formula & system & method & remark & activation barrier (from the adsorbed state) [eV] & transition-state energy (relative to the separated reactants) [eV] & reverse barrier (from the adsorbed products) [eV] \\
\hline
dehydroxylated α-quartz SiO₂(0001) with siloxane bridges & etch step (*O)2SiF2 + HF(g) + HF(g) → (*O)SiF3 + *OH + HF(g) (HF breaking the Si-O back bond, with a second HF as the proton's relay; once the site has reacted with 2 HF), 1.44 nm² cell & rev-vdW-DF2//r2SCAN+rVV10 & r2SCAN+rVV10 missed its lab check on barriers & 0.75 & 0.02 & 0.67 \\